Formula	Space group	Method	Remark	Energy of mixing from Nb2Te3 and Nb2S3 in the C2/m structure [meV/atom]
Nb4Te5S	Cm	r2SCAN meta-GGA	doubtful: it includes the strain energy of another functional's geometry	22.4